DFT results

## amorphous InGaZnO4 of low density (5.53 g/cm³), Zn atom (bonded to 4 O; to 5 O without the defect; 3.35 Å from the defect) at interstitial H (charge -1; as a hydroxyl; nearest metals Ga at 2.2 Å, Zn at 2.4 Å, In at 2.7 Å, Ga at 2.8 Å and Zn at 2.9 Å)
HSE06 on r2SCAN geometries results
remark: such values missed their lab check; a learned potential made the glass; metals trap two of the electrons, and in HSE06 such forms are almost never as stable as charge +1; includes a lasting rearrangement of the glass
⁶⁷Zn quadrupole coupling constant (C_Q): 12.7 MHz